compound & symmetry & case & theory & remark & ΔE_sub [eV] \\
\hline
In4P2AsSb & Cm, monoclinic & Ge(As) (site 2 of 2), 1 of 6 replaced & r²SCAN+SOC & doubtful: it includes the strain energy of another functional's geometry & 1.16 \\
La2Pd4AgSb3 & C222, orthorhombic & Bi(Sb) (5-fold site), 1 of 9 replaced & r2SCAN & - & 0.75 \\
ordered Mg0.25Cd0.75S & P-4m2, tetragonal & Cl(S) (next to 2 Cd and 2 Mg), 1 of 16 replaced & r²SCAN+D4 & doubtful: it includes the strain energy of another functional's geometry & 0.92 \\
La2Ni4GeSb3 & P-4m2, tetragonal & Bi(Sb) (4-fold site), 1 of 12 replaced & r2SCAN & - & 0.92 \\
Mg2HgSe3 & Cc, monoclinic & Ag(Hg), 1 of 6 replaced & HSE06 & - & 1.60 \\
Nb3B4 & C2/m, monoclinic & Ta(Nb) (7-fold site), 1 of 15 replaced & PET-OMAD-S (machine-learned potential) & - & -0.04 \\
Ni4ZnO8 & R-3m, rhombohedral & Co(Ni) (site 1 of 2), 1 of 8 replaced & PBEsol & not the ground state; doubtful & -0.54 \\
Mg2ZnO3 & P4/mmm, tetragonal & Cd(Zn), 1 of 8 replaced & r2SCAN & - & 1.54 \\
ε-tantalum nitride & P-62m, hexagonal & Ga(Ta) (6-fold site), 1 of 18 replaced & HSE06 & - & 4.59 \\
ScNi2Al & Fm-3m, cubic & Co(Ni), 1 of 16 replaced & PET-OMat-S (machine-learned potential) & - & 0.30 \\
CaSc2Pt3 & P4/mmm, tetragonal & Sr(Ca), 1 of 4 replaced & PET-OMAD-S (machine-learned potential) & - & 0.44 \\
β1-Cu3Al & Fm-3m & Ge substituting for Al, 1 in 8 & PET-OMAD-S (machine-learned potential) & - & 0.68 \\